First-principles data

Mn₃CuZn₄ (space group #229), -1% biaxial strain in the (111) plane / PBE / average volume per atom 13.3 A^3/atom
Na₂Ca₂AsSb (space group #99) / PBEsol (remark: doubtful) / hole effective mass mh* harmonically averaged over directions 1.646 m0
Janus SnSSe (space group #156) / PBE+D3(BJ) / bulk modulus K 36 GPa
InGa₂AlO₆ (space group #8), +3% uniaxial strain along [010], other dimensions held / r²SCAN / conduction-band effective mass 0.27 m0
BiSbTe3, sheet / PBEsol / electron affinity (EA) 4.56 eV
InSc₃O₆ (space group #8), +3.6% biaxial strain in the (010) plane, other dimensions held / PBE / mean nearest-neighbour (NN) spacing 2.095 Å / minimum first-shell distance around O 2.036 Å / maximum distance from O to its first-shell neighbors 2.483 Å
CdCuS₂ (space group #160), on the lattice of CdMnS2 / PBE / mean nearest-neighbour (NN) spacing 2.431 Å / ⟨dNN⟩ (Cu site, 4-fold coordination) 2.421 Å
HfZr₂Ti₂N₅ (space group #160), +2.4% biaxial strain in the (0001) plane / PBEsol / electronic DOS in a window of about ±0.2 eV centered on the Fermi energy 0.356 states/eV per atom / energy relative to the unstrained structure 17.89 meV/atom / average in-plane stress (σxx + σyy)/2 (tensile > 0) 10.81 GPa
SrGaAl2Si (space group P-3m1), -2% uniaxial strain along [1-100] / RPBE / electronic DOS in a window of about ±0.2 eV centered on the Fermi energy 0.282 states/eV per atom
orthorhombic NaOH / HSE06@PBE / theoretical energy band gap 4.58 eV
D023 ZrAl₃ (space group #139), +4.5% biaxial strain in the (001) plane / r²SCAN / electronic DOS in a window of about ±0.2 eV centered on the Fermi energy 0.304 states/eV per atom / energy relative to the unstrained structure 51.95 meV/atom / average in-plane stress (σxx + σyy)/2 (tensile > 0) 9.784 GPa
Ti₃VC₂N₂ (space group #166) / r²SCAN (remark: doubtful: it includes the strain energy of another functional's geometry) / formation energy per atom -1.40 eV/atom